| Compound | Space group | Method | Result |
|---|---|---|---|
| Ba2CeAg2S5 | C2/m | r2SCAN+rVV10 | conduction-band effective mass along b 5.9 m₀ |
| In$_{2}$NpCl$_{6}$ (indium neptunium chloride) | P4$_{2}$/mnm, No. 136 | r2SCAN+rVV10 | m$_{e}$* in the ab plane 23 m₀; conduction-band effective mass along c 23 m₀ |
| Na$_{2}$LaBiTe$_{4}$ (sodium lanthanum bismuth telluride) | P2/m, No. 10 | r2SCAN+rVV10 | conduction-band effective mass along b 0.15 m₀; electron effective mass in a direction tilted 4 degrees from the a axis 0.29 m₀; electron effective mass at 4° from the normal to the ab plane 0.83 m₀ |
| intermetallic BaMn$_{2}$Bi$_{2}$ | I4/mmm, No. 139 | r2SCAN+rVV10 | m$_{e}$* in the ab plane 0.31 m₀; conduction-band effective mass along c 0.91 m₀ |